DFT results

r2SCAN gives the (100) TiVO4 surface (space group Pmma, orthorhombic) (3.8 Å thick layer) an average nearest-neighbour interatomic distance of 1.805 Å, a film thickness t from the outermost nuclear positions of 2.226 Å and a minimum interatomic distance of 1.740 Å. r2SCAN+D3(BJ)-ATM gives Ge substituting for Ga in Fr2RbGaF6 (space group Fm-3m, cubic) (1/4 substitution) a total magnetic moment per cell of 1 Bohr magnetons and a maximum site-projected spin moment of 0.307 Bohr magnetons.